When orthorhombic Ce2FeGe4 (cerium iron germanide) [Amm2, No. 38] (+2% uniaxial strain along [100], other dimensions held) is calculated with GGA-PBEsol, the DOS near E_F (about ±0.2 eV) is 1.579 states/eV per atom, the spin polarization around the Fermi energy is -24.88 %, the highest spin moment of any atom is 0.986 Bohr magnetons, the total energy per atom referenced to zero strain is 4.576 meV/atom and the uniaxial stress σ (positive in tension) is 3.619 GPa. When Zr2VW3 [P4/mmm] is calculated with rev-vdW-DF2, the DOS near E_F (about ±0.2 eV) is 1.338 states/eV per atom. We ran HSE12s on tetragonal VTaGe (vanadium tantalum germanide) [I4/mmm, No. 139] and found that its DOS near E_F (about ±0.2 eV) is 0.604 states/eV per atom. When cubic Ca6Y2O (calcium yttrium oxide) [Fm-3m, No. 225] (on the lattice of Ca6Sc2O) is calculated with r²SCAN, the DOS near E_F (about ±0.2 eV) is 1.278 states/eV per atom.